Simulation summary

| formula | case | method | remark | energy barrier for the surface reaction from the adsorbed initial state [eV] |
|---|---|---|---|---|
| the reaction cyclo[CH(SiH)CHCHCHCH]* → cyclo[CH(Si)CHCHCHCH]* + H* on Si-terminated C49-TiSi2(021) (axes a < c < b) | - | optB88-vdW//rev-vdW-DF2 | the same calculation in rev-vdW-DF2 missed its lab check | 0.67 |
| the reaction CH2C(C)CH* → CH2CC* + CH* on N-terminated ε-TaN(10-11) | - | r2SCAN+rVV10//rev-vdW-DF2 | the same calculation in rev-vdW-DF2 missed its lab check | 1.57 |
| the reaction CHCHCHCH(C)O* → CHCCHCH(C)O* + H* on Mo(111) | - | RPBE//rev-vdW-DF2 | - | 0.88 |
| the reaction NH2NH* → NH2* + NH* on Ir(111) | - | RPBE//rev-vdW-DF2 | - | 0.63 |
| CH3C(CH)C(CH2)CH3(a) → CH3C(C)C(CH2)CH3(a) + H(a) on the Ru(10-15) facet | - | r2SCAN+rVV10//rev-vdW-DF2 | the same calculation in rev-vdW-DF2 missed its lab check | 0.23 |
| *C2H5 → *CH3CH + *H on the Ni/Si-terminated NiSi(111) facet | - | optB88-vdW//rev-vdW-DF2 | the same calculation in rev-vdW-DF2 missed its lab check; the barrier may be too low, as DFT didn't follow the whole path | 1.45 |
| the reaction CFO* → CF* + O* on Rh(111) | - | rev-vdW-DF2 | this method missed its lab check | 1.51 |
| SiIOC(CH3)(CHC(CH3)(O))(a) fragmentation to acac(a) + SiI(a) on (110)-oriented CsCl-type RuSi with Ru and Si in the terminating layer | acac: acetylacetonate | r2SCAN+rVV10//rev-vdW-DF2 | the same calculation in rev-vdW-DF2 missed its lab check | 0.74 |